Computed values

* Pd3AuTe8 (C2/m): r2SCAN+rVV10 real part of the dielectric constant at a wavelength of 633 nm -26, imaginary part of the relative permittivity at 633 nm 19